{"formula": "BiSb3S3Te3", "case": "neutral S-on-Te antisite (site 1 of 3) in a sheet, 20-atom cell", "xc": "LAK", "remark": "doubtful", "electron affinity χ [eV]": 4.7}